First-principles data

Formula	Case	Functional	Remark	Mean Cu-H nearest-neighbour distance for bonds between added atoms and the substrate [angstrom]
fcc copper (110) surface with 8.3 hydrogen atoms per square nanometer, deposited at random sites and annealed	average of 2 samples, 108 Å² surface supercell	DFT (r2SCAN)	the samples are probably one ordered structure	1.73